Simulation summary

| Formula | System | Method | Remark | Result |
|---|---|---|---|---|
| a-In–Ga–Zn–O with cation ratio In:Ga:Zn = 2:1:2 | In atom (with a share of the trapped electrons; neighbours O at 2.13, 2.17, 2.24 and 2.41 Å; nearest metal Zn at 2.53 Å; 2.88 Å from the defect) at interstitial H (charge -1; as a hydroxyl; nearest metals Zn at 2.6 Å, In at 2.7 Å, In at 2.7 Å, Zn at 2.9 Å and In at 2.9 Å) | DFT (r2SCAN) | such values missed their lab check, which had only other elements; a learned potential made the glass; it may ionize in a larger cell; metals trap two of the electrons, and in HSE06 such forms are almost never as stable as charge +1 | quadrupole coupling C_Q of ¹¹⁵In -301 MHz; field-gradient asymmetry η 0.12 |
| a-In-Zn-O (cation ratio In:Zn = 1:1) | In atom (bonded to 5 O; to 6 O without the defect; 2.75 Å from the defect) at interstitial H (charge -1; as a hydroxyl; nearest metals Zn at 2.7 Å, In at 2.7 Å, In at 2.8 Å, Zn at 2.8 Å and In at 3.0 Å) | HSE06 on r2SCAN geometries | such values missed their lab check, which had only other elements; a learned potential made the glass; it may ionize in a larger cell; metals trap two of the electrons, and in HSE06 such forms are almost never as stable as charge +1; includes a lasting rearrangement of the glass | quadrupole coupling C_Q of ¹¹⁵In -347 MHz |
| a-In–Ga–Zn–O with cation ratio In:Ga:Zn = 4:1:1 | In atom (bonded to 6 O at 2.11 to 2.32 Å), non-defective cell, melt-quench realization 4 | DFT (r2SCAN) | such values missed their lab check, which had only other elements; a learned potential made the glass | quadrupole coupling C_Q of ¹¹⁵In -216 MHz; field-gradient asymmetry η 0.59 |
| amorphous In-Ga oxide (In:Ga = 1:2) | In atom (bonded to 6 O at 2.08 to 2.36 Å), defect-free, quenched sample 1 | r2SCAN with semicore states | such values missed their lab check, which had only other elements; a learned potential made the glass; the sign means little, as η is near 1 | quadrupole coupling C_Q of ¹¹⁵In -235 MHz |
| a-In–Ga–Zn–O with cation ratio In:Ga:Zn = 2:1:1 | In atom (bonded to 6 O at 2.13 to 2.32 Å), non-defective cell, melt-quench realization 6 | LAK on r2SCAN geometries | such values missed their lab check, which had only other elements; a learned potential made the glass | quadrupole coupling C_Q of ¹¹⁵In 146 MHz |
| InGaZnO4 with an amorphous structure | In atom (bonded to 6 O; 3.72 Å from the defect) at an O vacancy holding one H (charge +1; as H on metal; the missing O was bonded to 1 In, 1 Ga and 1 Zn; nearest metals Ga at 2.0 Å, Zn at 2.0 Å, In at 2.5 Å, Zn at 3.2 Å and In at 3.4 Å) | DFT (r2SCAN) | such values missed their lab check, which had only other elements; a learned potential made the glass | quadrupole coupling C_Q of ¹¹⁵In 154 MHz; field-gradient asymmetry η 0.89 |
| amorphous In-Ga-Zn oxide (In:Ga:Zn = 3:1:2) | In atom (neighbours O at 2.08, 2.09, 2.12, 2.14, 2.26 and 2.27 Å; nearest metal In at 3.13 Å; 2.58 Å from the defect) at interstitial H (charge +1; as a hydroxyl; nearest metals In at 2.4 Å, In at 2.6 Å, In at 2.8 Å, In at 2.9 Å and In at 3.4 Å) | HSE06 on r2SCAN geometries | such values missed their lab check, which had only other elements; a learned potential made the glass | quadrupole coupling C_Q of ¹¹⁵In 148 MHz; field-gradient asymmetry η 0.46 |
| amorphous In-Ga-Zn oxide (In:Ga:Zn = 5:1:3) | In atom (bonded to 5 O at 2.08 to 2.23 Å), defect-free, quenched sample 1 | LAK on r2SCAN geometries | such values missed their lab check, which had only other elements; a learned potential made the glass | quadrupole coupling C_Q of ¹¹⁵In -155 MHz |
| a-In–Ga–Zn–O with cation ratio In:Ga:Zn = 1:1:2 | In atom (bonded to 6 O at 2.04 to 2.38 Å), non-defective cell, melt-quench realization 1 | DFT (r2SCAN) | such values missed their lab check, which had only other elements; a learned potential made the glass; the sign means little, as η is near 1 | quadrupole coupling C_Q of ¹¹⁵In -228 MHz; field-gradient asymmetry η 0.97 |
| a-In–Ga–Zn–O with cation ratio In:Ga:Zn = 2:2:1 | In atom (bonded to 5 O at 2.09 to 2.27 Å) (the higher in coupling of 2 such), non-defective cell, melt-quench realization 7 | r2SCAN with semicore states | such values missed their lab check, which had only other elements; a learned potential made the glass | quadrupole coupling C_Q of ¹¹⁵In 369 MHz |
| amorphous In-Ga-Zn oxide (In:Ga:Zn = 2:1:3) | In atom (bonded to 5 O; 2.67 Å from the defect) at an O vacancy holding two H (charge +2; as one H on metal and a hydroxyl; the missing O was bonded to 1 In and 2 Zn; nearest metals Zn at 1.9 Å, In at 2.2 Å, Zn at 2.4 Å, In at 3.1 Å and Zn at 3.6 Å) | DFT (r2SCAN) | such values missed their lab check, which had only other elements; a learned potential made the glass | quadrupole coupling C_Q of ¹¹⁵In 196 MHz; field-gradient asymmetry η 0.32 |
| a-In–Ga–Zn–O with cation ratio In:Ga:Zn = 1:3:2 | In atom (bonded to 5 O at 2.08 to 2.26 Å), non-defective cell, melt-quench realization 1 | HSE06 on r2SCAN geometries | such values missed their lab check, which had only other elements; a learned potential made the glass | quadrupole coupling C_Q of ¹¹⁵In -296 MHz |
| In2O3 with an amorphous structure | In atom (bonded to 5 O; to 6 O without the defect; 3.49 Å from the defect) at interstitial H (charge -1; as a hydroxyl; nearest metals In at 2.4 Å, In at 2.5 Å, In at 2.6 Å, In at 2.8 Å and In at 3.1 Å) | HSE06 on r2SCAN geometries | such values missed their lab check, which had only other elements; a learned potential made the glass; the structure isn't a minimum in HSE06; metals trap two of the electrons, and in HSE06 such forms are almost never as stable as charge +1; includes a lasting rearrangement of the glass | quadrupole coupling C_Q of ¹¹⁵In -160 MHz |
| amorphous In-Ga-Zn oxide (In:Ga:Zn = 3:2:1) | In atom (bonded to 6 O at 2.06 to 2.28 Å), defect-free, quenched sample 1 | LAK on r2SCAN geometries | such values missed their lab check, which had only other elements; a learned potential made the glass | quadrupole coupling C_Q of ¹¹⁵In 196 MHz |
| amorphous In-Ga-Zn oxide (In:Ga:Zn = 1:1:4) | In atom (bonded to 6 O; 3.61 Å from the defect) at interstitial H (charge -1; as H on metal; nearest metals In at 1.8 Å, In at 2.0 Å, Zn at 3.0 Å, Zn at 3.0 Å and Zn at 3.2 Å) | DFT (r2SCAN) | such values missed their lab check, which had only other elements; a learned potential made the glass; usually not the lowest form at this charge; includes a lasting rearrangement of the glass | quadrupole coupling C_Q of ¹¹⁵In 263 MHz; field-gradient asymmetry η 0.16 |
| a-In-Ga-O (cation ratio In:Ga = 2:1) | In atom (bonded to 4 O; 3.23 Å from the defect) at an O vacancy holding two H (charge +2; as one H on metal and a hydroxyl; the missing O was bonded to 3 In and 1 Ga; nearest metals In at 2.1 Å, Ga at 2.1 Å, In at 2.4 Å, In at 2.6 Å and In at 3.3 Å) | DFT (r2SCAN) | such values missed their lab check, which had only other elements; a learned potential made the glass; the sign means little, as η is near 1 | quadrupole coupling C_Q of ¹¹⁵In 93 MHz; field-gradient asymmetry η 0.98 |